Computed values

compound & theory & remark & result \\
\hline
SrTiO3(110) covered by ScNi2(110) & r2SCAN+rVV10 & this method failed a lab check: work of separation & work of interfacial separation 1.85 J/m^2 \\
Li2PdO2(001) covered by BaNiO3(10-10) & r2SCAN+rVV10 & - & work of interfacial separation 1.20 J/m^2; shortest distance across the interface 1.96 Å; interface dipole (ID) -1.33 eV \\
TlBiTe2(0001) covered by tetragonal BaTiO3(210) & r2SCAN+rVV10 & - & work of interfacial separation 0.60 J/m^2; shortest distance across the interface 2.40 Å \\
Fm-3m ErSb(100) on Cmcm SrSn(001) & r2SCAN+rVV10 & - & work of interfacial separation 0.82 J/m^2; shortest distance across the interface 2.94 Å; work function difference (ErSb minus SrSn) 0.68 eV \\